Calculated properties

When monoclinic ZnAs₂ (space group C2/c) is calculated with r²SCAN, the bulk modulus B is 65 GPa. When ZnAs2 (P21/c) is measured, the bulk modulus is 56 GPa.